Calculated properties

Zr3Cl4F2, two-dimensional crystal, uniaxial strain of +1.5% in the sheet plane, transverse to the shortest primitive vector | r2SCAN | CBM depth below vacuum: 2.9 eV
ZrSiGeO6 (P2) | LDA | electron effective mass: 0.67 m_0
PdCoMn (P3m1) | PBE | D(E) averaged from about 0.2 eV below to about 0.2 eV above EF: 1.183 states/eV per atom | mean magnitude of the group velocity on the Fermi surface: 2.223 10⁵ m/s | maximum local spin moment: 3.327 μ_B
ZrSi2O6 (C222), on the lattice of GeSi2O6 | PBEsol | hole effective mass (harmonic mean over directions): 2.224 m_0